{"formula": "CdZn2SeTe2", "sg": "P3m1", "xc": "r2SCAN meta-GGA", "remark": "doubtful", "lattice thermal conductivity along the c axis at 300 K [W/(m K)]": 3.626}